First-principles data

Crystal & Space group & Theory & Result \\
\hline
SrCaAl4 & F-43m & r2SCAN & reflectance (450 nm) 62 %; reflectance (550 nm) 52 %; reflectance (633 nm) 59 %; reflectance (650 nm) 60 % \\
Ca6PbO8 & No. 225 & r2SCAN & electrons per atom (filled shells, Pb 6s) 1.1; band centre from the valence band top (filled shells, Pb 6s) -6.60 eV; electrons per atom (filled shells, Pb 6p) 1.0; band centre from the valence band top (filled shells, Pb 6p) -2.74 eV; electrons per atom (filled shells, O 2p) 5.3; band centre from the valence band top (filled shells, O 2p) -1.23 eV \\